When a Cl-for-Se substitution (site 2 of 4) in WTaSe₂Te₂ (space group P3m1, No. 156) (1 in 12) is calculated with r2SCAN+rVV10, the lattice constant a is 3.482 Å, the lattice constant c is 27.23 Å, the mean distance between the dopant and its 3 nearest neighbours is 2.574 Å and the per-atom volume change ΔV/V0 is -0.457 %.
We ran r2SCAN on BaPdAgZn (space group R3m) and found that its lattice constant a is 4.516 Å, its lattice constant c is 16.87 Å, its density ρ is 6.974 g/cm³, its mean nearest-neighbor separation is 2.810 Å and its mean interatomic distance between silver and its 6 nearest neighbouring atoms is 2.745 Å.
We ran r2SCAN on In substituting for Sc in NiAs-type ScTe (space group P63/mmc) (1 in 18) and found that its lattice constant a is 4.226 Å, its lattice constant c is 6.797 Å, its mean distance between the dopant and its 6 nearest neighbours is 3.112 Å and its per-atom volume change ΔV/V0 is 1.892 %.
When Fe3NiN (Pm-3m) is measured, a = 3.79 Å (cubic antiperovskite). When Fe3NiN (space group Pm-3m) is calculated with r2SCAN, the lattice constant a is 3.776 Å, the density ρ is 7.411 g/cm³, the mean nearest-neighbor separation is 2.044 Å and the mean interatomic distance between nickel and its 12 nearest neighbouring atoms is 2.670 Å.